[HSE06] 4H-SiC, pair made of a S-on-C substitution and a S-on-C substitution, 4H polytype, charge +1, spin 1/2, on the hexagonal site of C and the quasi-cubic site of C, about Cs symmetry, nucleus: Si with 4 C at 1.88 to 1.89 Å, 2.73 Å from the atom with the most spin, mean of 2 alike (remark: the isotropic part lacks core polarization): ²⁹Si isotropic hyperfine coupling constant = -21.9 MHz, ²⁹Si dipolar hyperfine coupling T (A∥ = a_iso + 2T) = -1.40 MHz